Crystal & Symmetry & Case & measured & Method & Theoretical widest gap near the Fermi level [eV] & Theoretical gap between filled and empty levels [eV] \\
\hline
As2Te3 & - & Cl at the Te position (Cl_Te) (3-fold site) in a sheet, 4.76% Cl & - & DFT-r2SCAN & 0.837 & 0.000 \\
rhombohedral CdS & R3m & neutral S vacancy (V_S) (site 3 of 4), 32-atom cell & undoped CdS (hexagonal, P63mc): band gap 2.53 eV & DFT (LDA) & 1.600 & 1.600 \\